DFT results

Within r2SCAN, MgPtGe (Pnma) is found to have a ρ of 9.52 g/cm3, an energy above the convex hull of competing phases of -6 meV/atom, a cohesion energy of 4.40 eV/atom and a density of states at the Fermi level of 0.29 per eV per atom.

CuTiMoO6 (C2) was studied in r2SCAN, where its ρ equals 5.00 g/cm3 and its cohesion energy equals 5.60 eV/atom.

Within r2SCAN+rVV10, AgNO3 (R3c) is found to have a ρ of 4.70 g/cm3, an energy above the convex hull of competing phases of -63 meV/atom and a cohesion energy of 3.64 eV/atom. In experiments on AgNO3 (Pbca), the density is 4.352 g/cm³ (292 K).

HfBiSb (P4/nmm) was studied in r2SCAN+rVV10, where its ρ equals 11.29 g/cm3, its energy above the convex hull of competing phases equals 144 meV/atom, its cohesion energy equals 4.30 eV/atom and its density of states at the Fermi level equals 0.42 per eV per atom.

Within r2SCAN, CsNiTe (Pnma) is found to have a ρ of 5.16 g/cm3, an energy above the convex hull of competing phases of 94 meV/atom, a cohesion energy of 3.16 eV/atom and a density of states at the Fermi level of 0.33 per eV per atom.

Sr2RuC18H18Br6 (P-1) was studied in r2SCAN+rVV10, where its ρ equals 3.02 g/cm3, its energy above the convex hull of competing phases equals 99 meV/atom and its cohesion energy equals 4.83 eV/atom.

AgZn2InSe4 (I-4) was studied in r2SCAN+rVV10, where its ρ equals 5.60 g/cm3, its energy above the convex hull of competing phases equals 11 meV/atom and its cohesion energy equals 3.15 eV/atom.

Within r2SCAN+rVV10, Na3SnBi2 (Cmcm) is found to have a ρ of 6.21 g/cm3, an energy above the convex hull of competing phases of 39 meV/atom, a cohesion energy of 2.31 eV/atom and a density of states at the Fermi level of 0.42 per eV per atom.

Within r2SCAN, HoAu (Cmcm) is found to have a ρ of 12.99 g/cm3, an energy above the convex hull of competing phases of -95 meV/atom and a density of states at the Fermi level of 0.65 per eV per atom.

Within r2SCAN, TiNbN2 (P4/mmm) is found to have a ρ of 6.90 g/cm3, an energy above the convex hull of competing phases of 119 meV/atom, a cohesion energy of 6.69 eV/atom and a density of states at the Fermi level of 0.44 per eV per atom.

Rh4Si5Se3 (P1) was studied in r2SCAN+rVV10, where its ρ equals 6.58 g/cm3, its cohesion energy equals 5.15 eV/atom and its density of states at the Fermi level equals 0.181 per eV per atom.

Within r2SCAN, Sc2Ir4ZnAl (P4/mmm) is found to have a ρ of 13.19 g/cm3, an energy above the convex hull of competing phases of 23 meV/atom, a cohesion energy of 6.09 eV/atom and a density of states at the Fermi level of 0.34 per eV per atom.

Ba2Y2O5 (C2/m) was studied in r2SCAN, where its ρ equals 5.66 g/cm3, its energy above the convex hull of competing phases equals 56 meV/atom and its cohesion energy equals 6.29 eV/atom.

Within r2SCAN, Sr2ZnF2 (I4/mmm) is found to have a ρ of 4.06 g/cm3, an energy above the convex hull of competing phases of 115 meV/atom, a cohesion energy of 3.87 eV/atom and a density of states at the Fermi level of 0.39 per eV per atom.

Within r2SCAN, MgTiN2 (R-3m) is found to have a ρ of 4.27 g/cm3, an energy above the convex hull of competing phases of -120 meV/atom and a cohesion energy of 5.56 eV/atom.

ordered BeSe0.8S0.2 (P-4m2) was studied in r2SCAN+rVV10, where its ρ equals 3.96 g/cm3, its energy above the convex hull of competing phases equals 8 meV/atom and its cohesion energy equals 4.33 eV/atom.